MgHfH4 [R3m, no. 160] | r2SCAN meta-GGA | net magnetic moment: 0.00 μB per atom
Mg4WO5 [R-3m] | r2SCAN+U (remark: the magnetic order is undecided) | net magnetic moment: 0.00 μB per atom
Ti2PoO6 [Pbcn] | HSE06 hybrid DFT | net magnetic moment: 0.00 μB per atom
MgIrBi [F-43m, no. 216] | r2SCAN+rVV10 | net magnetic moment: 0.00 μB per atom